Calculated properties

MoW<sub>2</sub>ZrS<sub>8</sub> (space group No. 8), neutral lithium in an interstitial position, periodic cell with 24 atoms by HSE06+D3(BJ) (remark: doubtful: the cells may differ in a second way, such as a distortion that only some of them made, so their differences needn't come from the stated change) -> electronic density of states near the Fermi level (within about 0.4 eV) 0.116 states/eV per atom
Al<sub>2</sub>ZnPtY(100) surface (space group No. 107), film 12.2 angstroms in thickness by HSE06 hybrid DFT -> theoretical band gap 0.00 eV